* monoclinic As2 Ge1 Ra1 (P2_1/c, No. 14): HSE06+D3 computed energy band gap 1.03 eV
* MgTi2N3 (Immm): r2SCAN, with independent particles imaginary refractive index k of the film at 248 nm 1.69, Re(ñ) of the film at 248 nm 2.51